Simulation summary

formula; method; C-H separation at the saddle point for the dissociating bond [Å]; length of the forming H-O bond in the transition state [Å]; magnitude of the imaginary vibrational wavenumber at the saddle point, slab kept rigid [1/cm]; q_ads(TS), net Bader charge [e]; zero-point vibrational energy correction to the forward reaction barrier [eV]
cyclo[C(CH(CH₃)₂)CH(O)CHC(CH₂)CHCH]* + O* → cyclo[C(C(CH₃)₂)CH(O)CHC(CH₂)CHCH]* + OH* on Ru(0001); rev-vdW-DF2; 1.49; 1.10; 754; -1.48; -0.13